First-principles data

compound, space group, method, voltage to remove the most loosely bound sodium atom [V], negative of the relaxation volume of the lowest-energy Na vacancy [Å3], E_bind (least tightly bound Na atom) [eV], ΔM_tot of the cell on removal of one Na atom [μB], onset potential for sodium extraction [V]
RbNa2PO4, I-42m, r2SCAN meta-GGA, 4.41, -7.5, 4.41, 1, 4.41
Na₂₆ScNb₇O₃₂, "P1, triclinic", r2SCAN meta-GGA, 0.64, 14.0, 0.64, 1, 0.64
Na₂NbO₂(AsO₄), "C2/c, monoclinic", r2SCAN meta-GGA, 5.32, -7.8, 5.32, 1, 5.32